First-principles data

Formula	Space group	Method	Result
Y3RhIrPtZn3	P-6	r²SCAN	Pt 5d orbital occupancy per atom 9.1; occupied Pt 5d band centre relative to EF -3.56 eV; Zn 3d orbital occupancy per atom 10; occupied Zn 3d band centre relative to EF -7.27 eV
LaY2Ni	Cmcm	r²SCAN	La 5d orbital occupancy per atom 2.5; occupied La 5d band centre relative to EF -1.32 eV; La 4f orbital occupancy per atom 0.1; occupied La 4f band centre relative to EF -1.11 eV; Y 4d orbital occupancy per atom 2.0; occupied Y 4d band centre relative to EF -1.30 eV
skutterudite Ge3Ir2Se3	-	r²SCAN	Ge 4s orbital occupancy per atom 1.5; occupied Ge 4s band centre relative to the VBM -8.64 eV; Ge 4p orbital occupancy per atom 2.4; occupied Ge 4p band centre relative to the VBM -3.86 eV; Ir 5d orbital occupancy per atom 7.9; occupied Ir 5d band centre relative to the VBM -3.20 eV
BaLa3Ru	Amm2	r²SCAN	Ba 5p orbital occupancy per atom 5.9; occupied Ba 5p band centre relative to EF -14.35 eV; La 5d orbital occupancy per atom 2.2; occupied La 5d band centre relative to EF -1.43 eV; La 4f orbital occupancy per atom 0.2; occupied La 4f band centre relative to EF -1.75 eV
La4CTe	C2/c	r²SCAN	La 5d orbital occupancy per atom 2.2; La 4f orbital occupancy per atom 0.2; occupied La 4f band centre relative to EF -1.55 eV; C 2p orbital occupancy per atom 3.0; occupied C 2p band centre relative to EF -2.03 eV; Te 5s orbital occupancy per atom 1.6
LaAg5Ga2	Immm	r²SCAN	Ga 4s orbital occupancy per atom 1.4; occupied Ga 4s band centre relative to EF -6.60 eV; Ga 4p orbital occupancy per atom 2.6; occupied Ga 4p band centre relative to EF -2.60 eV
Na2CeCdSe4	P2/m	r²SCAN+rVV10	Ce 5d orbital occupancy per atom 2.1; Ce 4f orbital occupancy per atom 1.0; occupied Ce 4f band centre relative to the VBM -0.86 eV; Cd 4d orbital occupancy per atom 10; occupied Cd 4d band centre relative to the VBM -7.73 eV; Se 4p orbital occupancy per atom 4.8
Ba2Zn4GeSi3	P-4m2	r²SCAN	Ge 4p orbital occupancy per atom 3.4; occupied Ge 4p band centre relative to EF -2.91 eV; Si 3p orbital occupancy per atom 3.9; occupied Si 3p band centre relative to EF -2.47 eV